Simulation summary

* NbS2H (R3m), sheet, 2 layers: mTASK IP 6.64 eV